First-principles data

HSE06 run on diamond cubic Si in Fd-3m, interstitial Al, charge +2, spin 1/2, about Td symmetry, nucleus: Si with 4 Si at 2.36 to 2.43 Å and 1 Al at 2.48 Å, 2.48 Å from the atom with the most spin, mean of 4 alike finished: integrated spin magnetization in the atom's Voronoi volume = 0.025 electrons, net s-electron spin within the atom's projector augmented-wave sphere = 0.006 electrons, p-projected spin magnetization within the atom's PAW sphere = -0.003 electrons, N_d↑ − N_d↓ in the atom's PAW sphere = 0.008 electrons